Computed values

Crystal & Symmetry & System & Functional & Remark & Result \\
\hline
trigonal HfZrSe2Te2 & P-3m1, No. 164 & - & r2SCAN+D3(BJ) & - & mean density of states in a window of roughly ±0.4 eV centred on EF 0.167 states/eV per atom \\
TaNb5C3S6 & Cm & - & HSE06+D3(BJ) & - & mean density of states in a window of roughly ±0.4 eV centred on EF 0.213 states/eV per atom \\
triclinic Co2NiPd2Al5 & P-1, No. 2 & - & r2SCAN+rVV10 & - & mean density of states in a window of roughly ±0.4 eV centred on EF 0.525 states/eV per atom \\
tetragonal WVO4 & I4_1md, No. 109 & +1.5% uniaxial strain along [100] & WC & - & mean density of states in a window of roughly ±0.4 eV centred on EF 0.411 states/eV per atom \\
triclinic Nb2MoWS6Se2 & P1, No. 1 & -3% biaxial strain in the (001) plane, other dimensions held & r2SCAN+D3(BJ) & doubtful: the cells may differ in a second way, such as a distortion that only some of them made, so their differences needn't come from the stated change & mean density of states in a window of roughly ±0.4 eV centred on EF 0.449 states/eV per atom; E_strain 18.75 meV per atom \\
hexagonal LiTaO2 & P-6m2, No. 187 & - & MVS & - & mean density of states in a window of roughly ±0.4 eV centred on EF 0.450 states/eV per atom \\
hexagonal Ti4SiC3 & P6_3/mmc, No. 194 & on the lattice of Ti4GaC3 & r2SCAN & - & mean density of states in a window of roughly ±0.4 eV centred on EF 0.278 states/eV per atom \\
hexagonal MnGe & P6/mmm, No. 191 & no spin & MVS & - & mean density of states in a window of roughly ±0.4 eV centred on EF 1.457 states/eV per atom \\
hexagonal Mg2Ni & - & +1.5% shear strain between [11-20] and [1-100] & optB88-vdW & - & mean density of states in a window of roughly ±0.4 eV centred on EF 0.492 states/eV per atom \\
orthorhombic TaVIr10 & Imm2, No. 44 & +3.6% biaxial strain in the (001) plane, other dimensions held & r2SCAN & - & mean density of states in a window of roughly ±0.4 eV centred on EF 0.934 states/eV per atom; E_strain 85.37 meV per atom; average in-plane stress (tensile positive) 23.84 GPa \\
tetragonal LaNi2O4 & I4_1/a, No. 88 & - & vdW-DF & - & mean density of states in a window of roughly ±0.4 eV centred on EF 0.613 states/eV per atom; spin polarization near EF -52.00 %; max. atomic spin moment ms 0.417 Bohr magnetons \\
monoclinic La6Sb3PSe2 & C2/m, No. 12 & - & PBEsol & - & mean density of states in a window of roughly ±0.4 eV centred on EF 0.368 states/eV per atom; Voigt–Reuss–Hill shear modulus 36.06 GPa; aggregate Young's modulus Y (VRH) 91.57 GPa; isotropic Poisson ratio (VRH) 0.270; longitudinal sound speed in the polycrystalline material 4.246 km s⁻¹; polycrystalline shear wave velocity 2.384 km s⁻¹ \\
orthorhombic Fe2CoNiGe8 & Immm, No. 71 & +1.6% biaxial strain in the (010) plane & PBEsol & - & mean density of states in a window of roughly ±0.4 eV centred on EF 0.394 states/eV per atom; spin polarization near EF 21.62 %; max. atomic spin moment ms 0.679 Bohr magnetons; E_strain 7.814 meV per atom; average in-plane stress (tensile positive) 4.524 GPa \\
orthorhombic Cu3AgO4 & Fmmm, No. 69 & - & r2SCAN & doubtful: the average over energy may be far from the value at the Fermi level itself, and can even change the other way & mean density of states in a window of roughly ±0.4 eV centred on EF 0.498 states/eV per atom \\
orthorhombic Cr3CP & Cmcm, No. 63 & spins alternating (100) planes & r2SCAN & - & mean density of states in a window of roughly ±0.4 eV centred on EF 0.722 states/eV per atom; max. atomic spin moment ms 2.496 Bohr magnetons; total energy with respect to the ferromagnetically initialized calculation -14.17 meV per Cr atom \\
trigonal W2CrTe4Se2 & P3m1, No. 156 & no spin & rev-vdW-DF2 & - & mean density of states in a window of roughly ±0.4 eV centred on EF 0.426 states/eV per atom \\